Crystal & Space group & measured & Theory & Result \\
\hline
caesium hydride (CsH) & P6$_{3}$/mmc & CsH (Fm-3m): band gap 4.4 eV (at zero pressure) & HSE & computed E$_{g}$ (direct) 3.14 eV \\
BiFeO$_{4}$ & I4$_{1}$md & - & r2SCAN+U & computed E$_{g}$ (direct) 0.27 eV \\
InAlSnCl$_{6}$ & P1 & - & r²SCAN & computed E$_{g}$ (direct) 3.54 eV; bandgap calculated with spin–orbit coupling (SOC) 3.37 eV \\
Rb$_{2}$La$_{2}$Ti$_{3}$O$_{10}$ & I4/mmm & - & HSE & computed E$_{g}$ (direct) 3.72 eV \\